Calculated properties

Formula & System & Functional & Remark & Diagonal component of the isotropic elastic dipole tensor, P_11 = P_22 = P_33 (charge state +1, E_F at VBM, positive for lattice expansion) [eV] \\
\hline
diamond cubic Si & substitutional Mg impurity, lowest formation energy configuration for each q & DD-r2SCAN & the spin is unsure & 7.7 \\